Calculated properties

Calculations on interstitial S in VSi2 [P6222] (under 1 bar each of H2S and H2, if no compound forms) with RPBE on rescaled r2SCAN geometries (remark: not checked against measurements) yield a log10 of the sulfur solubility (atoms per host atom) at 100 °C of -78.6, a log10 of the sulfur solubility (atoms per host atom) at 400 °C of -45.0 and a log10 of the sulfur solubility (atoms per host atom) at 800 °C of -29.3.

With PBEsol on rescaled r2SCAN geometries, we obtain for the S<sub>i</sub> defect in TiAlN<sub>2</sub> [I4<sub>1</sub>/amd] (S takes a site of N and pushes that atom out, under 1 bar of S2, if no compound forms) (remark: not checked against measurements; the small cell strains the interstitial, raising its energy) a log10 of the sulfur solubility (atoms per host atom) at 100 °C of -75.4, a log10 of the sulfur solubility (atoms per host atom) at 400 °C of -44.1 and a log10 of the sulfur solubility (atoms per host atom) at 800 °C of -29.5.

With r2SCAN+rVV10 on rescaled r2SCAN geometries, we obtain for the S<sub>i</sub> defect in AuAl<sub>2</sub> (gold dialuminide) [Fm-3m] (S takes a site of Au and pushes that atom out, under 1 bar of S2, if no compound forms) (remark: not checked against measurements; the lowest interstitial has a host atom off its site, which may take a high barrier to reach; in the undisturbed crystal it would dissolve less, bind to vacancies more strongly and perhaps move faster) a log10 of the sulfur solubility (atoms per host atom) at 100 °C of -16.5, a log10 of the sulfur solubility (atoms per host atom) at 400 °C of -11.0 and a log10 of the sulfur solubility (atoms per host atom) at 800 °C of -8.4.

Calculations on the S<sub>i</sub> defect in ZrN (zirconium(III) nitride) [Fm-3m] (S takes a site of N and pushes that atom out, under 1 bar each of H2S and H2, if no compound forms) with PBEsol on rescaled r2SCAN geometries (remark: not checked against measurements; the lowest interstitial has a host atom off its site, which may take a high barrier to reach; in the undisturbed crystal it would dissolve less, bind to vacancies much more strongly and perhaps move faster; the small cell strains the interstitial, raising its energy) yield a log10 of the sulfur solubility (atoms per host atom) at 100 °C of -76.8, a log10 of the sulfur solubility (atoms per host atom) at 400 °C of -43.4 and a log10 of the sulfur solubility (atoms per host atom) at 800 °C of -27.8.